Computed values

- Te2O3F2 in P-1, interstitial Te, in the growth that favours it most: r2SCAN+rVV10 with HSE06 band edges (remark: further charges may be stable) energy of formation for net charge -1 with the electron chemical potential at the VBM 6.79 eV, energy of formation for net charge -2 with the electron chemical potential at the VBM 10.46 eV, energy of formation for net charge -3 with the electron chemical potential at the VBM 14.23 eV, energy of formation for net charge -4 with the electron chemical potential at the VBM 17.95 eV